DFT results

1. Mg$_3$MnN$_3$ (P$\bar{3}$, No. 147), neutral magnesium self-interstitial, 42-atom supercell: PBEsol+U net spin moment of the cell 0.001 μB, largest spin moment on one atom 2.407 μB
2. Fe$_2$PtNi$_4$ (Cm, No. 8), (010) surface, film 3.9 angstroms in thickness: DFT-HSE06 (remark: doubtful: it includes the strain energy of another functional's geometry) surface energy 1.94 J/m²
3. Y$_2$SSe$_2$ (Immm, No. 71), (010) surface, film 11.2 angstroms in thickness: DFT (LDA) (remark: doubtful: it includes the strain energy of another functional's geometry) surface energy 0.54 J/m²
4. Ga$_6$PAs$_5$ (C2, No. 5): DFT-HSE06 theoretical band gap 1.50 eV